Computed values

1. Ba2CaOsO6 (Fm-3m), +1% biaxial strain in the (111) plane: WC (remark: not the ground state) N(E) within ~0.2 eV of EF 0.538 states/eV per atom, spin polarization ratio near the Fermi energy 56.93 %, largest single-site spin moment (m_max) 0.913 μB
2. lutetium indium gallium oxide (LuInGa2O6) (P-3m1): PBEsol bulk elastic modulus 187 GPa
3. Al2AsBi (P-4m2): r²SCAN calculated energy gap 0.56 eV
4. In3AlP2Sb2 (R3m): PBEsol unit-cell edge length a 4.300 angstrom, unit-cell edge length c 42.64 angstrom, crystallographic density Dx 4.938 g/cm3, mean nearest-neighbor separation 2.609 angstrom
5. TiMoAl6 (Cmmm): AM05 (remark: doubtful: it includes the strain energy of another functional's geometry) formation energy -0.37 eV atom⁻¹
6. YAgSTe (Pmm2), +2% biaxial strain in the (001) plane: GLLB-SC CBM effective mass 0.48 m₀
7. cobalt gallium oxide (CoGa2O4) (Fd-3m): PBE calculated lowest direct band-gap energy E_dir 0.983 eV
8. yttrium osmium antimonide (YOs4Sb12) (Im-3): PET-OMAD-S (machine-learned potential) formation energy -0.11 eV atom⁻¹
9. SrFe2PbO6 (P4/mmm): r²SCAN net spin moment 0.74 Bohr magnetons per atom
10. lead zirconium titanium oxide (Pb2ZrTiO6) (Cm): PBEsol (remark: doubtful: it includes the strain energy of another functional's geometry) formation energy -2.46 eV atom⁻¹
11. hafnium selenide (HfSe2), freestanding sheet, +1.6% uniaxial strain in its plane, at right angles to a shortest lattice vector: PBEsol E_vac − E_VBM 5.47 eV
12. BiSbSe3, freestanding sheet: PBE E_vac − E_VBM 5.41 eV